DFT results

With PET-OMat-S (machine-learned potential), we obtain for CdMgZn2Te4 (I-4) a formation energy of -0.6 eV per atom.
Calculations on Tl₂AgBiCl₆ (Fm3̄m, No. 225) with PBEsol yield a mean electron effective mass of 0.37 electron masses.
With HISS, we obtain for In2BNP2 (Cm) a volume of 17 Å³ per atom.
Calculations on K₂MgCdBi₂ (P4̄m2, No. 115) with PET-OMAD-S (machine-learned potential) yield an elastic constant C44 of 9.45 GPa, a Poisson's ratio (Hill average) of 0.252, a longitudinal speed of sound in a polycrystal of 2.602 km/s, a transverse speed of sound in a polycrystal of 1.499 km/s and an elastic Debye temperature of 154.9 K.